{"compound": "Ti₂BiNaO₆", "space_group": "C2/m", "method": "HSE06", "shortest Bi nearest-neighbor distance [Å]": 2.306}